DFT results

[SevenNet-0 (machine-learned potential)] Zr4CoNi [I422], neutral Ni vacancy, 24-atom cell, from the pure elements: formation energy = 1.62 eV
[r2SCAN] CuFe2Pd6 [Fmmm], (010)-oriented surface, 10.9 Å thick film: work function = 4.71 eV
[r2SCAN] CdMgO3Zn [P2/m], gallium atom occupying a zinc lattice site (GaZn) (site 2 of 2), Ga doping level: 12.5%: lattice constant a = 5.459 Å, lattice constant b = 3.128 Å, lattice constant c = 7.668 Å, mean distance from the doped site to its 6 nearest neighbours = 2.025 Å, change in volume per atom = 0.553 %
[r2SCAN] NiPt2Si4 [R-3m], (11-20)-oriented surface, 7.5 Å thick film: density of states within about 0.2 eV of the Fermi level = 0.406 states/eV per atom
[r2SCAN] BrCl6CuK2 [I4/mmm]: electron effective mass = 0.29 electron masses
[HSE06] Pb4SSe2Te [R3m]: volume = 29.9 Å³ per atom
[LDA] Cr8Mo [I4/mmm], (101)-oriented surface, 5.4 Å thick film: density of states within about 0.2 eV of the Fermi level = 1.417 states/eV per atom
[LDA] Mg2O5SrZn2 [C2/m] (remark: doubtful: it includes the strain energy of another functional's geometry): formation energy = -2.52 eV per atom
[BEEF-vdW] Pd2PtRu3Si3 [Pm], zinc atom occupying a platinum lattice site (ZnPt), on 1 of 4 sublattice sites: density of states within about 0.4 eV of the Fermi level = 0.707 states/eV per atom
[r2SCAN] Ca6O2SiSn [P4/mmm]: volume = 21.7 Å³ per atom
[r2SCAN] Ge3Te4 [C2/m], (010)-oriented surface, 9.9 Å thick film (remark: doubtful: the cells may differ in a second way, such as a distortion that only some of them made, so their differences needn't come from the stated change): surface energy = 0.17 J/m²
[r2SCAN] BaNi2O8Sr3 [Amm2]: magnetic moment = 0.09 μB per atom
[LDA] AuNb3 [P4/mmm], cadmium atom occupying a gold lattice site (CdAu), on 1 of 8 sublattice sites (remark: doubtful: it includes the strain energy of another functional's geometry): substitution energy = 0.74 eV
[PET-MAD-S 1.6 (machine-learned potential)] Ba2HPPd [P21/m], (010)-oriented surface, 8.8 Å thick film: surface energy = 0.53 J/m²
[PBEsol] HfGa7 [Fm-3m], Pb substituting for Ga (next to 12 Ga), 1 in 28: density of states within about 0.4 eV of the Fermi level = 0.467 states/eV per atom
[rev-vdW-DF2+SOC] PuOI [P4/nmm], sheet, 2 layers (remark: doubtful): density of states within about 0.2 eV of the Fermi level = 1.680 states/eV per atom
[HSE06] AsCd3Se3Te5Zn6 [P1], dopants on nearby sites (remark: doubtful: it includes the strain energy of another functional's geometry): interaction energy of the pair (negative for attraction) = 0.062 eV
[LDA] americium(IV) oxide [Fm-3m], phosphorus atom occupying an oxygen lattice site (PO), on 1 of 16 sublattice sites (remark: doubtful): density of states within about 0.4 eV of the Fermi level = 0.982 states/eV per atom, spin polarisation near the Fermi level = 98.53 %
[r2SCAN] Ta2WMoP4 [P-6m2], neutral Ta vacancy, 32-atom cell (remark: doubtful: the average over energy may be far from the value at the Fermi level itself, and can even change the other way): density of states within about 0.4 eV of the Fermi level = 0.385 states/eV per atom
[HISS] silicon sesquitelluride, two-dimensional structure: density of states within about 0.4 eV of the Fermi level = 0.303 states/eV per atom
[OFR2] CInNbV [P-3m1], gallium atom occupying an indium lattice site (Ga_{In}), Ga doping level: 12.5%: density of states within about 0.4 eV of the Fermi level = 0.580 states/eV per atom
[r2SCAN] Pt3Pd2Ga [C2/m], (010) surface, 4.2 Å film: surface energy = 1.81 J/m²
[r²SCAN+D3(BJ)] AsP3 [Cm], two-dimensional structure, thickness 1 layer: cleavage energy = 0.29 J/m²
[r2SCAN] Pb3SnTe4 [C2/m]: lattice constant a = 7.952 Å, lattice constant b = 4.591 Å, lattice constant c = 15.24 Å, density = 7.578 g/cm³, mean distance to the nearest neighbour = 3.239 Å, mean distance from Te to its 6 nearest neighbours = 3.248 Å